First-principles data

We ran PET-OMat-S (machine-learned potential) on Nb2Mo5Co [Pmmm] and found that its mean atomic volume is 15.8 A^3/atom.